Computed values

OH-terminated α-cristobalite SiO$_2$(101) with 4.9 single Si-OH groups per nm², band of the O-H stretch of weakly hydrogen-bonded OH bonded to Ru and Si (one mode per cell) at the reacting site after the step O-Ru(EtCp)* + N2H4 → O-Ru(NHNH2)* + EtCpH (earlier: Ru(EtCp)(dmpd) binds at O-H and loses dmpd as Hdmpd; dmpd = 2,4-dimethylpentadienyl), 1.6 nm² cell by rev-vdW-DF2 (remark: such values missed their lab check in r2SCAN+rVV10; the product may have lower forms) → harmonic frequency 3417 cm-1
ferroelectric orthorhombic hafnium(IV) oxide, silicon–fluorine defect pair (Si$_{\mathrm{Hf}}$–F$_{\mathrm{O}}$), charge +1, at a 3-fold site of O, C1 symmetry, local vibrational mode: the highest of 3 by PBEsol at r2SCAN's lattice (remark: its lab check passed, but had no case like this) → harmonic vibrational frequency 952 cm-1
fully OH-passivated Si(111) (one group on each first-layer atom), band of the rock of CH3 bonded to Si (the 3rd highest in wavenumber of 3 such; one mode per cell) at the reacting site after the step O-H* + SiMe3(NMe2) → O-SiMe3* + HNMe2, 1.2 nm² cell by DFT (PBEsol) (remark: an idealized termination; the product may have lower forms) → harmonic frequency 655 cm-1
β-Si3N4(0001) with 6.0 NH2 and 6.0 NH per nm², band of the Si-N stretch of NH2 bonded to Si (one mode per cell) at the reacting site after the step N-H* + SiMe2(NMe2)2 → N-SiMe(NMe2)2* + CH4, 1.5 nm² cell by r2SCAN+rVV10 (remark: such values missed their lab check in r2SCAN+rVV10; the product may have lower forms) → harmonic frequency 849 cm-1, harmonic frequency of the deuterated isotopologue (D replacing H) 812 cm-1
adsorbate-free Ru(0001), band of the scissor of CH2 bonded to O and Ru (one mode per cell) at the reacting site after the step OMe* → H2C=O* + H* (earlier: OMe is adsorbed alone), 1.0 nm² cell by rev-vdW-DF2 (remark: such values missed their lab check in r2SCAN+rVV10; the product may have lower forms) → harmonic frequency 1398 cm-1